Ag₃Cu₄ (P1), neutral Cu vacancy defect (next to 5 Ag and 7 Cu), 35-atom supercell by PBEsol => average DOS within approximately ±0.4 eV of the Fermi level 0.296 states/eV per atom
NbB₃ (C2/c) by r²SCAN => formation energy -0.52 eV atom⁻¹
Hf₃ZrRh₂ (P4/mmm), neutral Hf vacancy defect (13-fold site), 24-atom supercell by r2SCAN+SOC => average DOS within approximately ±0.4 eV of the Fermi level 0.798 states/eV per atom
NiAs-type AlP (P6₃/mmc) by SOGGA => average DOS within approximately ±0.4 eV of the Fermi level 0.201 states/eV per atom
TeAsI (C2/m), P-for-As substitution, substituted fraction x = 1/12 by r2SCAN+D4 (remark: doubtful: it includes the strain energy of another functional's geometry) => substitutional energy 0.48 eV
La₅Ru₂Sn (Fmmm), neutral Ru on the La site (site 3 of 3), 32-atom supercell, referenced to the pure elements by PBEsol => formation energy 2.43 eV
Mg₅VO₆ (C2/m) by r2SCAN+D3(BJ) => calculated electronic gap between occupied and empty levels 1.937 eV
In3Ga2P5 (I-4m2), (100) surface, 8.0 Å film by sX-LDA => calculated direct gap Eg,dir 1.702 eV